Crystal & Symmetry & Method & Remark & Energy of mixing from SrY2Te4 and SrSc2Te4 in the P2/m structure [meV/atom] \\
\hline
monoclinic SrYScTe$_4$ & P2/m & WC & doubtful: it includes the strain energy of another functional's geometry & 6.666 \\